Simulation summary

| formula | space group | theory | CBM effective mass [m0] |
|---|---|---|---|
| LiInP2O7 | P21 | r²SCAN | 0.56 |
| TlPb2NpCl8 | Pmmm | r2SCAN+rVV10 | 22.00 |
| CsGdMnTe3 | Cmcm, #63 | r2SCAN+rVV10 | 3.50 |
| BaSeS | Cccm | r2SCAN+rVV10 | 0.40 |
| KNaLaBiO5 | P4/nmm, #129 | r²SCAN | 0.52 |
| Y2CuFeO6 | P21/c, #14 | r2SCAN+U | 2.30 |
| orthorhombic silver(II) fluoride | - | r²SCAN | 2.30 |
| CsRbPuO3 | C2/c | r²SCAN | 10.00 |
| Cd2PAt | I-42d, #122 | r2SCAN+rVV10 | 0.11 |
| MnSc2CrO6 | P21/c, #14 | r2SCAN+U | 3.70 |
| Y2Au5F21 | P2/c, #13 | r²SCAN | 7.60 |
| serpentine Ni3Ge2O5(OH)4 | P31m, #157 | r2SCAN+U+rVV10 | 0.47 |
| KCr(SeO4)2 | C2/m, #12 | r²SCAN | 2.30 |
| Sn2VF6 | P-3m1 | r2SCAN+U | 0.73 |
| KTP-type KSnO(PO4) | - | r²SCAN | 0.48 |
| Mn5Fe(PO4)6 | P1, #1 | r2SCAN+U | 1.20 |
| ScGa2MoO6 | C2/c, #15 | r2SCAN+U | 0.47 |
| Hf3N4 | Pnma | r²SCAN | 0.66 |
| K3Tb(PO4)2 | P21/m, #11 | r²SCAN | 0.68 |
| Al2S3 | C2/m | r²SCAN | 0.62 |
| CaPtO3 | P6322, #182 | r²SCAN | 2.50 |
| K2MoO3(C2O4)·H2O | P21/c, #14 | r2SCAN+U+rVV10 | 2.80 |
| Li3GaGeO5 | Pna21, #33 | r²SCAN | 0.49 |
| Na4Pa3NbN8 | R-3m | r²SCAN | 4.40 |
| Rb3Pb2Br2Cl5 | I4/mmm, #139 | r2SCAN+rVV10 | 0.41 |
| RbPbAuS2 | Cmme, #67 | r2SCAN+rVV10 | 0.39 |
| Ba3DyRhO6 | R-3c, #167 | r²SCAN | 2.90 |
| Na3YSc2S6 | C2/m | r²SCAN | 0.73 |
| SrNiIrO6 | P312, #149 | r2SCAN+U | 22.00 |
| Rb3UNp3Se8 | R-3m, #166 | r2SCAN+rVV10 | 5.30 |
| RbAgZrTe3 | P21/m, #11 | r2SCAN+rVV10 | 0.66 |
| Rb3K4AgCl8 | C2/m, #12 | r2SCAN+rVV10 | 0.51 |